Computed values

An O atom (neighbours Zn at 1.93 Å (which has 4 O), Zn at 2.10 Å (4 O), In at 2.13 Å (5 O), In at 2.42 Å (4 O); 3.05 Å from the defect) at an O vacancy with one H 2.5 Å away (charge -1; as H on metal; the missing O was bonded to 2 In and 2 Zn; the metals nearest to the vacant site are In at 1.6 Å, In at 1.9 Å, In at 2.5 Å, Zn at 2.5 Å and Zn at 2.8 Å) in amorphous 5:1:6 indium-gallium-zinc oxide was studied in r2SCAN ΔSCF (remark: not checked against measurements; a learned potential made the glass; it may ionize in a larger cell; metals trap two of the electrons, and in HSE06 such forms are almost never as stable as charge +1; includes a lasting rearrangement of the glass; without the cell's charged background, about 0.2 eV higher per unit of positive charge), where its core-level O 1s binding-energy shift (relative to its element's mean in the defect-free film) equals -0.50 eV.
Within DFT-HSE06, Y substituting for Zr paired with Ti substituting for Hf in ordered Hf0.5Zr0.5O2 (space group Pc, monoclinic) (polar orthorhombic phase, Hf and Zr in alternate (001) planes, charge 0, spin 1/2, about C1 symmetry, nucleus: Zr with 7 O at 1.98 to 2.29 Å, 3.15 Å from the atom with the most spin) (remark: hardly checked against measurements for such a metal; a lower, rearranged state exists; the isotropic part is numerically unsure by about 3 MHz; the isotropic part lacks core polarization) is found to have a principal ⁹¹Zr hyperfine value (smallest in size) of 3.29 MHz, a principal ⁹¹Zr hyperfine value (middle in size) of 3.87 MHz and a principal ⁹¹Zr hyperfine value (largest in size) of 4.14 MHz.
one silicon atom on defect-free free-standing single-layer hexagonal BN was studied in rev-vdW-DF2 on r2SCAN+rVV10 geometries (remark: r2SCAN+rVV10 missed the one such barrier measured; bonds of the sheet break open; partly strain, at r2SCAN+rVV10's lattice constant), where its energy relative to the free atom (at the transition state for passing through) equals 4.35 eV.
Within DFT-r2SCAN, intergranular diffusion of carbon along the Σ3(111)[1-10] symmetrical tilt boundary of bcc molybdenum (remark: this method missed its lab check) is found to have a migration barrier of the interstitial C (along [1-10]) of 1.93 eV and a migration barrier of the interstitial C (along [11-2]) of 1.97 eV.
Within ωB97M-V//ωB97X-D3(BJ), the gas-phase dissociative electron attachment e⁻ + PdH(hfac) → Pd(hfac) + H⁻ (hfac: hexafluoroacetylacetonato) (remark: not checked against measurements) is found to have a thermochemical threshold energy at 0 K of 1.30 eV.
Within rev-vdW-DF2, atomic Co adsorbed on Co/Si-terminated CoSi(100) precovered with 15.4 Si per nm² (1.56 nm² cell) (remark: the surface itself rearranges; the layer is metastable) is found to have a shortest bond from adsorbate Co to surface Si of 2.29 Å and a shortest bond from adsorbate Co to surface Co of 2.65 Å.
Within RPBE//r2SCAN+rVV10, the reaction In(CH3)2* → InCH3* + CH3* (decomposition of an adsorbed fragment; the group's CH3 moves to a surface Al atom that is three or more bonds from its site, and its In atom bonds to a surface N atom that is two bonds from its site) at two bonded surface atoms (Al-H and N-In(CH3)2) on otherwise clean AlN(10-10) surface (1.23 nm² surface cell) (remark: r2SCAN+rVV10 missed its lab check on barriers; the saddle may be that of another motion) is found to have an activation barrier of 0.15 eV and a reverse barrier of 0.34 eV.
A surface Al atom (bonded to 7 Al, and to C of the adsorbate; 0.3 Å above the adsorbate-free surface's top heavy atom) beside the adsorbed product of the step CoCp2 → Co(C5H5)* + C5H5* on bare Al(111) surface (coverage 0.91 × 10¹⁴ cm⁻²) was studied in r2SCAN+rVV10 (remark: the product may have lower forms), where its shortest bond length Al-Al equals 2.76 Å, its longest bond length Al-Al equals 2.99 Å and its bond length Al-C (to the adsorbate) equals 2.31 Å.
N substituting for O in GaInO4Zn (space group R3m, rhombohedral) (1×10²⁰ cm⁻³ neutral defects on Ga3Zn1-coordinated oxygen sites of the ordered structure, 1 unpaired spin each) was studied in r2SCAN + T-matrix and Boltzmann transport (remark: this method missed its lab check; leaves out scattering by the defect's spin or reorientation; the real, disordered material conducts heat much less well), where its mean phonon-defect scattering rate from the force-constant change alone (2 THz) equals 0.81 ns⁻¹.
Within PBEsol ΔSCF on r2SCAN+rVV10 geometries, an O atom (in C4H13N2OTi; bonded to H and Ti; accepting an H bond from O) of the adsorbed product of the step O-Ti(NMe2)3* + H2O → O-Ti(NMe2)2(OH)* + HNMe2 (earlier: Ti(NMe2)4 binds at O-H and loses NMe2 as HNMe2) on (0001)-oriented hexagonal La2O3 with a hydroxylated surface carrying 10.0 OH sites per nm² (coverage 0.83 × 10¹⁴ cm⁻²) (remark: not checked against measurements; one of several forms of this termination; the surface is metastable, as it has a lower form; the product may have lower forms; a little less sure, as it converged slowly) is found to have a core-level O 1s binding-energy shift (relative to O bonded to 2 H in gaseous H2O) of -4.99 eV.
An O atom (bonded to 2 In and 2 Zn at 1.92 to 2.26 Å) in amorphous oxide of In and Zn in the atomic ratio 1:2 (defect-free, melt-quenched sample 6) was studied in DFT-r2SCAN (remark: such values missed their lab check; a learned potential made the glass), where its quadrupole coupling C_Q of ¹⁷O equals 2.31 MHz and its field-gradient asymmetry η equals 0.69.
The reaction Ge-S + HCl → Ge-Cl + H-S of one molecule with one Ge-S bond in amorphous-phase GeS2 (one representative site, d(Ge–S) = 2.27 Å, ∠Ge–S–Ge = 82°, attacked Ge bound to 4 S, leaving S to 2 Ge) was studied in r2SCAN+rVV10 (remark: not checked against measurements; a learned potential made the glass), where its energy of the molecule beside the bond before it reacts (relative to the free gas and the empty glass) equals -0.36 eV.